Computed values

Mo_1 on Ru(0001); r2SCAN+rVV10 (remark: this method missed its lab check on barriers); adatom migration barrier for hopping in the most favorable direction 0.600 eV
one adsorbed Cu atom on a (110)-oriented Mo substrate compressed by 3% along both in-plane directions; r2SCAN+rVV10 (remark: not checked against measurements); adatom migration barrier for hopping in the most favorable direction 0.248 eV
single Co adatom on Co(0001) with a 3:1 Co:Mg mixed surface layer; r2SCAN+rVV10 (remark: not checked against measurements; the added element's arrangement is assumed); adatom migration barrier for hopping in the most favorable direction 1.019 eV; barrier for replacement of a surface-layer atom by the adatom (exchange process) 1.410 eV
lone Mo adatom on the Ag-alloyed Cu(100) surface, with Ag in 25% of top-layer sites; r2SCAN+rVV10 (remark: not checked against measurements; the search for paths was incomplete; the adatom is metastable, as it's lower once it enters or rearranges the surface; a saddle lies slightly off the traced path; the added element's arrangement is assumed); adatom migration barrier for hopping in the most favorable direction 0.401 eV; barrier for replacement of a surface-layer atom by the adatom (exchange process) 0.686 eV
lone Si ad-atom directly on TiN(100), with no layer in between; rev-vdW-DF2 (remark: the same calculation in r2SCAN+rVV10 missed its lab check on barriers); adatom migration barrier for hopping in the most favorable direction 0.869 eV
Au_1 on Al(111); r2SCAN+rVV10 (remark: this method missed its lab check on barriers); adatom migration barrier for hopping in the most favorable direction 0.134 eV; barrier for replacement of a surface-layer atom by the adatom (exchange process) 0.622 eV
single F atom adsorbed on the bare Ta-terminated θ-TaN(0001) surface; r2SCAN+rVV10 (remark: this method missed its lab check on barriers; the slab's magnetism may be an artefact); adatom migration barrier for hopping in the most favorable direction 0.606 eV
lone Rh ad-atom directly on TaC(100), with no layer in between; r2SCAN+rVV10 (remark: this method missed its lab check on barriers); adatom migration barrier for hopping in the most favorable direction 0.322 eV
a single Au adatom on bare GaN(10-10); rev-vdW-DF2 (remark: the same calculation in r2SCAN+rVV10 missed its lab check on barriers); adatom migration barrier for hopping in the most favorable direction 0.394 eV; hopping diffusion barrier E_hop along the next-easiest direction after the easiest 0.660 eV
one Cu atom coadsorbed with 0.25 monolayer of S on Ir(111); r2SCAN+rVV10 (remark: not checked against measurements; the added element's arrangement is assumed); adatom migration barrier for hopping in the most favorable direction 0.304 eV
W_1 on Pt(111); DFT (PBEsol) (remark: the same calculation in r2SCAN+rVV10 missed its lab check on barriers); adatom migration barrier for hopping in the most favorable direction 0.420 eV; barrier for replacement of a surface-layer atom by the adatom (exchange process) 1.258 eV
adsorbed Ni monomer on Si(100)-(2×1) with one H at each end of every surface dimer; rev-vdW-DF2 (remark: the same calculation in r2SCAN+rVV10 missed its lab check on barriers; the adatom is metastable, as it's lower once it enters or rearranges the surface; it lies within the top layers, so is no ordinary adatom); adatom migration barrier for hopping in the most favorable direction 1.243 eV; hopping diffusion barrier E_hop along the next-easiest direction after the easiest 1.347 eV
Mo_1 on W(100); RPBE (remark: the same calculation in r2SCAN+rVV10 missed its lab check on barriers); adatom migration barrier for hopping in the most favorable direction 1.838 eV; hopping diffusion barrier E_hop along the next-easiest direction after the easiest 2.186 eV; barrier for replacement of a surface-layer atom by the adatom (exchange process) 2.188 eV
a single Hf adatom on Ni(111); RPBE (remark: the same calculation in r2SCAN+rVV10 missed its lab check on barriers); adatom migration barrier for hopping in the most favorable direction 0.105 eV
W_1 on Pd(111); r2SCAN+rVV10 (remark: this method missed its lab check on barriers; the slab's magnetism may be an artefact); adatom migration barrier for hopping in the most favorable direction 0.086 eV
Ir_1 on Ta(110); r2SCAN+rVV10 (remark: this method missed its lab check on barriers); adatom migration barrier for hopping in the most favorable direction 0.792 eV
Mo_1 on Mg(0001); DFT (PBEsol) (remark: the same calculation in r2SCAN+rVV10 missed its lab check on barriers); adatom migration barrier for hopping in the most favorable direction 0.054 eV; barrier for replacement of a surface-layer atom by the adatom (exchange process) 0.153 eV
a single Cu adatom on two layers of pseudomorphic Ru on Rh(111); DFT (PBEsol) (remark: not checked against measurements; the added element's arrangement is assumed); adatom migration barrier for hopping in the most favorable direction 0.115 eV
Ce_1 on Ag(111); DFT (PBEsol) (remark: the same calculation in r2SCAN+rVV10 missed its lab check on barriers); adatom migration barrier for hopping in the most favorable direction 0.025 eV
single Cu atom adsorbed on monolayer 1T-HfS2; HSE06//r2SCAN+rVV10 (remark: the same calculation in r2SCAN+rVV10 missed its lab check on barriers; the program warned about an electronic state; may depend on the cell and k-mesh); adatom migration barrier for hopping in the most favorable direction 0.380 eV
lone Au ad-atom directly on AlN(10-10), with no layer in between; r2SCAN+rVV10 (remark: this method missed its lab check on barriers); adatom migration barrier for hopping in the most favorable direction 0.558 eV; hopping diffusion barrier E_hop along the next-easiest direction after the easiest 0.748 eV
lone Ru ad-atom directly on MgO(100), with no layer in between; HSE06//r2SCAN+rVV10 (remark: the same calculation in r2SCAN+rVV10 missed its lab check on barriers; assumes that the spin changes freely along the path); adatom migration barrier for hopping in the most favorable direction 0.257 eV
individual carbon atom on otherwise adsorbate-free W2N(001) with a tetragonal β-Mo2N-type lattice; rev-vdW-DF2 (remark: the same calculation in r2SCAN+rVV10 missed its lab check on barriers; the adatom is metastable, as it's lower once it enters or rearranges the surface; the surface is metastable, as it has a lower form); adatom migration barrier for hopping in the most favorable direction 1.467 eV
Au monomer on Au(111); DFT (PBEsol) (remark: the same calculation in r2SCAN+rVV10 missed its lab check on barriers); adatom migration barrier for hopping in the most favorable direction 0.142 eV